tetragonal Be₂SnGeP₄ [I4̄] by r²SCAN => Vzz(P) -8.29 ×10²¹ V/m², electric field gradient asymmetry η at the phosphorus nucleus 0.62
tetragonal ScPt₉In₂ [P4/mmm] by r²SCAN => G-modulus 77.7 GPa, Young's modulus (Y) 209 GPa, negative ratio of transverse to axial strain 0.34, ρ_calc 17.5 g cm⁻³, B 219 GPa, universal anisotropy 0.26
monoclinic BiAsTe₃ [P2₁/m] by r2SCAN shifted to the HSE06 gap + spin-orbit coupling => refractive index in the long-wavelength limit 5.53, high-frequency relative permittivity 30.6, n(589 nm) 5.06, optical birefringence (λ → ∞) 1.095, birefringence (λ = 589 nm) 0.387, direct absorption onset at α = 1 μm⁻¹ 0.69 eV
monoclinic K(HF)₂(AsF₆) [C2/m] by r²SCAN => V/N 13.7 A^3/atom
monoclinic Cu₃AgIn [C2/m] by r²SCAN => ε1 at 633 nm -18, imaginary dielectric function ε2(633 nm) 13
orthorhombic Ga₁₀Si₂O₁₉ [Cmc2₁] by r²SCAN => splitting of the top two valence bands 0.00 eV
trigonal PbCuInCl₆ [P3̄1c] by r2SCAN+rVV10 => magnitude of the Cl quadrupole coupling constant 20.5 MHz, highest ν_NQR(Cl) 11.6 MHz
tetragonal Sc₂WSi₂ [P4/mbm] by r²SCAN => Drude plasma frequency 3.09 eV, rms electron group velocity at EF 3.59 ×10⁵ m/s, resistivity–mean free path product (ρλ) 19.6 ×10⁻¹⁶ Ω m², minimum unscreened plasma frequency 3.04 eV, max. plasma freq. 3.11 eV, ρλ product along the best axis 19.5 ×10⁻¹⁶ Ω m²
tetragonal Rb₃MnH₅ [I4/mcm] by r²SCAN => closest Mn–H contact distance 1.76 Å, closest Rb–H contact distance 2.90 Å
Sr2MgF6 [P21/c] by r²SCAN => mean atoms-in-molecules (AIM) basin volume for Sr 16.6 Å³, mean atoms-in-molecules (AIM) basin volume for Mg 4.3 Å³, mean atoms-in-molecules (AIM) basin volume for F 15.8 Å³
monoclinic RbFeNbSe₃ [P2₁/m] by HSE06 => theoretical Eg^dir 0.74 eV
orthorhombic SrSiO₃ [Pna2₁] by r²SCAN => closest Si–O contact distance 1.60 Å, closest Sr–O contact distance 2.39 Å